| Crystal | Symmetry | Case | Theory | 50% thermal conductivity accumulation frequency at 100 nm grain size [cm⁻¹] | 90% thermal conductivity accumulation frequency at 100 nm grain size [cm⁻¹] |
|---|---|---|---|---|---|
| Ba3SrBiO6 | R-3 | at 300 K | r²SCAN | 43 | 231 |
| fergusonite cerium orthoniobate | - | at 600 K | r2SCAN+U | 84 | 432 |
| CaTaWO$_6$ | P4$_2$nm, tetragonal | at 300 K | r2SCAN+U | 79 | 232 |
| LaAu$_3$Sc$_4$O$_{12}$ | Im$\bar{3}$, cubic | at 600 K | r²SCAN | 82 | 247 |
| inverse spinel nickel gallium oxide | P4$_1$22, tetragonal | at 600 K | r2SCAN+U | 99 | 228 |
| NiGa$_2$TeO$_6$ | C2/c, monoclinic | at 600 K | r2SCAN+U | 69 | 201 |
| YBiO$_3$ | R$\bar{3}$, rhombohedral | at 300 K | r²SCAN | 57 | 281 |
| SrMgGe | P4/nmm | at 600 K | r²SCAN | 78 | 147 |
| monoclinic aluminum orthoniobate | - | at 300 K | r²SCAN | 110 | 307 |
| Y$_4$Ga$_2$O$_9$ | P2$_1$/c, monoclinic | at 600 K | r²SCAN | 46 | 175 |
| Rb2NaRhH6 | P-3m1 | at 300 K | r²SCAN | 50 | 129 |
| PbZnF$_6$ | R$\bar{3}$, rhombohedral | at 300 K | r²SCAN | 52 | 139 |